First-principles data

At the PBEsol ΔSCF on HSE06 geometries level, a Ga atom (bonded to 4 O at 1.81 to 1.87 Å; 3.4 Å from the defect's centre; 0.2 Å into the amorphous In3GaZn2O8 from the interface) at an O vacancy with added NH (charge +3; spin moment 1 μB; 1.0 Å into the amorphous In3GaZn2O8 from the interface) in a stack of a-Al2O3 on a-In3GaZn2O8 (remark: atoms' shifts narrowly missed their lab check; one small model of the interface; includes a wider rearrangement of the stack; atoms move off their sites) shows an initial-state component of the Ga 2p binding-energy shift, referenced to the average peak position inside the pristine a-In3GaZn2O8 of 0.39 eV and a Ga 2p CLS, screening part (ref. mean line inside defect-free a-In3GaZn2O8) of 0.17 eV.